Calculated properties

Ag2Zn2TeO6 (C2/m), (010) surface, 13.8 Å film by mBEEF (remark: doubtful: it includes the strain energy of another functional's geometry) → surface energy 0.5 J m-2
Hf₄TaN₄ (#87), (001) surface plane, thickness t = 9.1 Å by PBEsol → surface energy 1.8 J m-2
Cu₂Ge (#129), (100) surface plane, thickness t = 9.2 Å by r2SCAN → surface energy 1.2 J m-2
Ca2LaIr (Pnma), (110) surface, 8.9 Å film by PBEsol → surface energy 0.7 J m-2